{"formula": "K3EuBi2S6", "sg": "No. 12", "xc": "DFT (PBEsol)", "volume [Å³/atom]": 26.5}
{"formula": "Y6Co4NiPd", "sg": "No. 139", "xc": "PBEsol+SOC", "net magnetization [μB/atom]": 0.18}